DFT results

Task: estimate the optB88-vdW//r2SCAN+rVV10 result for the reaction [C6H17N2Si]* + Mo(MeCp)(CO)2(NO) → [C6H17N2Si]Mo(MeCp)(CO)(NO)* + CO (Mo(MeCp)(CO)2(NO) = dicarbonyl(methylcyclopentadienyl)(nitrosyl)molybdenum) at a full inhibitor layer of bis(dimethylamino)dimethylsilane (bound by SiMe2(NMe2)2 → SiC6H17N2* + ½ H2; 2.0 per nm²) on bare Mo(110) (1.54 nm² cell) (remark: not checked against measurements; the separated products may be too high).
Answer: overall energy change of reaction from isolated reactants to isolated products 0.90 eV

Task: estimate the r2SCAN+rVV10 result for the reaction O-H* + Mo(PhEt)2 → O-Mo(PhEt)(PhEt·H)* (Mo(PhEt)2 = bis(ethylbenzene)molybdenum) at a full inhibitor layer of butylphosphonic acid (bound by BuPO3H2 + OH* → PC4H10O3* + H2O; 3.4 per nm²), less one molecule per cell, on non-crystalline SiO₂ with 4.1 surface OH groups per square nanometer (A = 1.45 nm² per cell) (remark: not checked against measurements; a spectator ligand has slipped on or left its metal; one patch of a glass that a learned potential made; the slab has a lower form).
Answer: adsorbed-product state energy with respect to the isolated reactants 0.12 eV

Q: What does RPBE//rev-vdW-DF2 give for the reaction HCN* → CN* + H* on Ir(211) (remark: not checked against measurements)?
A: The reaction energy for separately adsorbed reactants and products is -0.12 eV.

Task: estimate the optB88-vdW//rev-vdW-DF2 result for the reaction CH2CC* + O* → CHCC* + OH* on Ru(10-11) (remark: not checked against measurements).
Answer: reaction energy for separately adsorbed reactants and products 0.43 eV

Task: estimate the r2SCAN+rVV10 result for the reaction Si-O + H2 → Si-H + H-O of one molecule with one Si-O bond in phosphosilicate glass with one P to eight Si (modelled as Si32P4O74) (lowest found in a search over such bonds) (remark: this method missed its lab check on reaction energies; the glass is a bond-switching model).
Answer: energy of reaction from the separated gas molecule and glass, negative when energetically favored 0.51 eV

Task: estimate the RPBE//rev-vdW-DF2 result for the reaction CCO* → CO* + C* on Rh(211) (remark: not checked against measurements).
Answer: reaction energy for separately adsorbed reactants and products -1.00 eV

Q: What does rev-vdW-DF2//r2SCAN+rVV10 give for the reaction [C4H12NSi]* + Mo(NtBu)2(NMe2)2 → NMe2* + [C4H12NSi]Mo(NtBu)2(NMe2)* (Mo(NtBu)2(NMe2)2 = bis(tert-butylimido)bis(dimethylamido)molybdenum) at a full inhibitor layer of bis(dimethylamino)dimethylsilane (bound by SiMe2(NMe2)2 → SiC4H12N* + C2H6N*; 1.1 per nm²) on bare TiN(100) slab (A = 1.78 nm² per cell) (remark: not checked against measurements; other bonds change too)?
A: The adsorbed-product state energy with respect to the isolated reactants is 1.15 eV.

Q: What does rev-vdW-DF2 give for the reaction Co(iPr-dad)* → Co(CH3CH(CH3)NCHCNCH(CH3)CH3)* + H* on Si-terminated CoSi2(111) (iPr-dad: 1,4-diisopropyl-1,4-diazabutadiene) (remark: this method puts whole depositions too far uphill)?
A: The reaction energy for separately adsorbed reactants and products is -0.28 eV.